Formula; Symmetry; Case; Theory; Remark; Result
GeSi7C7Sn; P3m1, #156; uniaxial strain ∥ [0001]: +1%; PBE; -; density of states N(E) averaged over approximately EF ± 0.4 eV 0.144 states/eV per atom
NbWMo2S8; P-6m2; at 1 GPa; GFN1-xTB (tight binding); -; density of states N(E) averaged over approximately EF ± 0.4 eV 0.250 states/eV per atom
WMo5C6; Amm2; -1.5% uniaxial strain along [001]; TPSS; -; "density of states N(E) averaged over approximately EF ± 0.4 eV 0.208 states/eV per atom; energy difference ΔE with respect to the unstrained lattice 4.124 meV per atom; σ (uniaxial, tension positive) -8.545 GPa"
Pt2Re2S7Se; P3m1; -; LDA; -; "density of states N(E) averaged over approximately EF ± 0.4 eV 0.737 states/eV per atom; largest local spin magnetic moment μ_spin 0.000 μB"
PdNi7Ge4Si4; Pm, #6; -; r2SCAN+SOC; -; density of states N(E) averaged over approximately EF ± 0.4 eV 0.288 states/eV per atom
HfZr2NbO8; P-4m2, #115; ε_biax = -3% in the (110) plane; PBEsol; doubtful; density of states N(E) averaged over approximately EF ± 0.4 eV 0.246 states/eV per atom
CoGa3; P4_2/mnm, #136; -1.5% axial strain along [001] at fixed cross-section; PBE; doubtful: the average over energy may be far from the value at the Fermi level itself, and can even change the other way; density of states N(E) averaged over approximately EF ± 0.4 eV 0.369 states/eV per atom
Be12Hf; I4/mmm, #139; -; LDA; -; density of states N(E) averaged over approximately EF ± 0.4 eV 0.192 states/eV per atom